Simulation summary

## CaZn2.5Pt2.5 (space group P6/mmm), random alloy
r2SCAN results
V/N: 17.5 A^3/atom

## 2H-tungsten(IV) selenide (space group P63/mmc), P_Se–Ta_W complex
HSE06 results
Eb (isolated defects minus complex) for (P_Se-Ta_W)^{0} from P_Se^{0} + Ta_W^{-} + h⁺: 0.03 eV
Eb (isolated defects minus complex) for (P_Se-Ta_W)^{-} from P_Se^{0} + Ta_W^{-}: -0.16 eV
Eb (isolated defects minus complex) for (P_Se-Ta_W)^{2-} from P_Se^{-} + Ta_W^{-}: -0.65 eV

## Mg2B25 (space group P-4n2), (001) face, top layer 2 B, then 10 B and, on the other side, top layer Mg, then 2 B
r2SCAN results
average surface energy of the two slab faces: 2.94 J/m^2
mean tensile surface stress τ (in-plane average): -0.7 N/m

## NbPdSi (space group Pnma), Vac_Pd^{0} center, in the palladium-rich limit
r2SCAN results
formation energy E_f: 2.00 eV

## rock salt baria, (110) face, top layer BaO, then BaO, from the bulk band edges
r2SCAN results
IP: 3.21 eV
experimental value: BaO (Fm-3m): ionisation energy = 5 eV (photoemission threshold)

## Ca3MgO4 (space group Cmmm), Li on Mg's site
DD-RSH-CAM results
remark: further charges may be stable
trap level Et − Ev (+/0): 1.31 eV
donor ionization energy (+/0): 6.00 eV
acceptor ionization energy (0/-): 1.68 eV
trap depth Ec − Et (0/-): 5.63 eV

## SrLaGa3O7 (space group Cmm2), self-trapped electron polaron
r2SCAN results
energy gain of the trapped state over the delocalized state: 0.11 eV
trap level below the conduction band edge: 2.02 eV
lattice deformation energy: 1.91 eV

## CrB-type HfPt, (010) face, top layer Hf, then Pt
r2SCAN results
E_vac − EF: 4.09 eV

## SrCaYBiO6 (space group P-1), (100) face, top layer O, then O, O and Ca2YBi, from the bulk band edges
r2SCAN results
EA: 3.49 eV

## half-Heusler MgAuSn (space group F-43m), (100) surface, ending in MgSn over Au
r2SCAN results
E_vac − EF: 4.04 eV

## InGaZnO4 (indium gallium zinc oxide) (space group P2/m), Li_Zn–Mg_Zn complex, compositionally ordered alloy
HSE06 results
remark: shallow levels aren't counted
highest stable charge state: 1 e
lowest stable q: -1 e

## Ag6GeO4(SO4) (space group I41/amd), (001) face, top layer a half layer of Ag, then 2 O
r2SCAN results
E_surf: 0.98 J/m^2

## InBr3 (indium tribromide) (space group R-3), Zr_In center
r²SCAN+rVV10 with HSE06 band edges results
PL FWHM (300 K, hole capture, initial charge 0): 0.38 eV

## BaY2S4 (space group Pnma), (001) face, top layer S, then BaS
r²SCAN+rVV10 results
Δz of surface S (positive away from the slab center): -0.10 Å

## B2 FeCo (space group Pm-3m), Sn as a dilute alloying solute
r2SCAN results
remark: it replaces Fe; with a chemical potential of -0.43 eV for the replaced atom
enthalpy of solution from the pure element: 0.66 eV

## BiGa2S4 (space group P4/nnc), Cl_S center
DD-RSH-CAM results
trap level Et − Ev (+/-): 2.57 eV
trap depth Ec − Et (+/-): 1.10 eV